At the LDA level, MoVS<sub>4</sub> (Pmma) shows a formation energy of -1.12 eV per atom.
According to GGA-PBE, Co<sub>3</sub>Cu<sub>2</sub> (C2/m) (remark: doubtful: it includes the strain energy of another functional's geometry) has a formation energy of 0.16 eV per atom.
According to GGA-PBE, NbW<sub>2</sub> (I4/mmm) has a formation energy of -0.07 eV per atom.
At the GGA-PBEsol level, Fe<sub>5</sub>Ni<sub>2</sub> (C2/m) shows a formation energy of 0.07 eV per atom.
At the r²SCAN level, WTiC<sub>2</sub> (R-3m) (remark: doubtful: it includes the strain energy of another functional's geometry) shows a formation energy of -0.56 eV per atom.
According to PBE+D3, CdZnSeTe (R3m) has a formation energy of -0.45 eV per atom.
According to optB86b-vdW, a 2D sheet of CdGeSe<sub>3</sub> (R3m) (1L) (remark: doubtful: it includes the strain energy of another functional's geometry) has a formation energy of -0.12 eV per atom.
At the LDA level, ScBi<sub>2</sub>AlO<sub>6</sub> (R3) (remark: doubtful: it includes the strain energy of another functional's geometry) shows a formation energy of -2.55 eV per atom.